Simulation summary

Calculations on the monocation [Ce(C<sub>7</sub>H<sub>3</sub>NO<sub>4</sub>)(H<sub>2</sub>O)<sub>6</sub>]⁺ in water solution (capped square antiprismatic, doublet, ligand bound by 2 carboxyl O and 1 ring N; ligand, in any protonation state: dipicolinate) with ωB97M-V/SMD//B3LYP-D4 with no outer waters yield a min. Wiberg BO for Ce–O(carboxyl) of 0.40, a largest Wiberg index of the Ce–O bonds to carboxyl donor atoms of 0.42, a Wiberg index of the bond between cerium and the ligand's endocyclic nitrogen of 0.33, a min. Ce–O(aqua) Wiberg bond order (WBO) of 0.26 and a Ce–H₂O Wiberg bond order (highest value) of 0.28.